DFT results

| compound | space group | system | method | result |
|---|---|---|---|---|
| tetragonal Mo8 Nb1(110) | I4/mmm, tetragonal | 6.7 Å thick film | PBEsol | near-Fermi-level density of states (DOS, window half-width ≈ 0.2 eV) 1.014 states/eV per atom |
| SrSiO3 | Pna21 | (010) surface, 16.9 Å film | HSE06 | calculated band gap 5.34 eV |
| orthorhombic Si1 V5(010) | Cmmm, orthorhombic | 6.1 Å thick film | r2SCAN | average nearest-neighbour interatomic distance 2.517 Å; film thickness measured between the outermost atomic centers 4.066 Å; shortest interatomic distance 2.471 Å |
| monoclinic Cd5 Mg2 Se2 Te5 | Cm, monoclinic | neutral Se antisite on the Cd site (SeCd) (site 4 of 5), pure-element reservoirs, 42-atom supercell | r2SCAN | E_form 2.44 eV |